Simulation summary

Q: What does HSE give for Pb₂CdHgS₃Se (R3m) (1/1 superlattice)?
A: The volume is 24.1 Å3/atom.